O vacancy near the amorphous La2O3/amorphous SiO2 interface, 3.1 Å into the amorphous La2O3 from interface 1 by r²SCAN (remark: one site in one model; the glass itself may hold the carrier; a lower structure may be missing; the same calculation in HSE06 missed its lab check) → Fermi level above the amorphous La2O3 VBM at which charge states +2 and +1 have equal formation energy 3.06 eV